| formula | symmetry | system | theory | remark | E_form [eV per atom] |
|---|---|---|---|---|---|
| ordered Sn₀.₅Si₀.₅P | I4̄2d, no. 122 | - | HSE06 | doubtful: it includes the strain energy of another functional's geometry | 0.08 |
| CoRh₆Ag | P4/mmm, no. 123 | - | r2SCAN | not the ground state; doubtful | 0.16 |
| CdVF6 | Fm-3m | spins ferromagnetic | WC | - | -2.52 |
| TaSn2 | P6422 | - | LDA | doubtful: it includes the strain energy of another functional's geometry | 0.01 |
| TaNb₂CN₂ | P3m1, no. 156 | - | MS2 | doubtful: it includes the strain energy of another functional's geometry | -0.92 |
| Al4Nb3C6 | R-3m | - | PET-OMAD-S (machine-learned potential) | - | -0.30 |
| BaSrCdLaTe4 | Imma | Imma order with 50% unlike pairs | PBEsol | - | -1.28 |
| LiCuAlGaSe₄ | Aem2, no. 39 | - | PET-OMAD-S (machine-learned potential) | - | -0.73 |